At the PET-OMat-S (machine-learned potential) level, Sn$_2$WNb$_3$ in Amm2, orthorhombic shows a formation energy of 0.0 eV/atom. According to SOGGA11-X, TiSnS4 in P-3m1 (+2.25% biaxial strain in the (0001) plane) has a computed band gap of 2.9 eV. At the PBEsol level, Mg$_4$CdS$_2$Te$_3$ in Cm, monoclinic shows a static dielectric constant of 8. At the PBEsol level, AuHf$_4$C$_2$S in P$\bar{6}$m2, hexagonal shows a computed band gap of 0.0 eV. At the SevenNet-l3i5 (machine-learned potential) level, NbV2C in Cmcm shows a bulk modulus of 246 GPa. At the PBEsol level, AlCaAsO in P6$_3$mc, hexagonal shows a bulk modulus of 72 GPa. At the HSE06 level, Cu$_5$Si (pentacopper silicide) in P$\bar{6}$2m, hexagonal shows a bulk modulus of 137 GPa. At the OFR2 level, InAsSnS in R3m, rhombohedral (at the lattice parameters of InSbSnS) shows a density of states within about 0.2 eV of the Fermi level of 0.194 states/eV per atom and a mean Fermi velocity of 4.760 10⁵ m/s. At the PBEsol level, zinc-blende cadmium telluride in F$\bar{4}$3m, cubic (under uniaxial strain of +3% in the [110] direction) shows an energy relative to the unstrained cell of 3.685 meV/atom and a uniaxial stress, positive in tension of 1.151 GPa. According to PET-OMat-S (machine-learned potential), Sc$_2$HgSe$_4$ in P$\bar{4}$2m, tetragonal has an elastic constant C44 of 10.02 GPa, a Poisson's ratio (Hill average) of 0.353, a longitudinal speed of sound in a polycrystal of 2.717 km/s, a transverse speed of sound in a polycrystal of 1.295 km/s and an elastic Debye temperature of 138.8 K. According to HSE06, Al$_2$InB$_2$N$_5$ in Imm2, orthorhombic has a lattice constant a of 2.906 Å, a lattice constant b of 14.38 Å, a lattice constant c of 4.366 Å, a density of 4.742 g/cm³, a mean distance to the nearest neighbour of 1.712 Å and a shortest distance from N to its first shell of neighbours of 1.569 Å. According to r2SCAN, Al$_3$PAs$_2$ in Cmc2$_1$, orthorhombic has a lowest optical phonon at the zone centre (negative if imaginary) of 84.50 cm⁻¹, a mean lattice thermal conductivity at 300 K of 44.11 W/(m K) and a mean lattice thermal conductivity at 300 K with a single isotope of each element of 44.11 W/(m K).